DFT results

| crystal | case | theory | remark | quadrupole coupling C_Q of ¹⁷O [MHz] |
|---|---|---|---|---|
| amorphous form of InGaZnO₄ | O atom (bonded to 1 Ga and 2 Zn; 2.85 Å from the defect) at interstitial H (charge +1; as a hydroxyl; nearest metals Zn at 2.3 Å, Zn at 2.4 Å, Zn at 2.5 Å, In at 2.5 Å and In at 2.7 Å) | HSE06 on r²SCAN geometries | such values missed their lab check; a learned potential made the glass | -4.70 |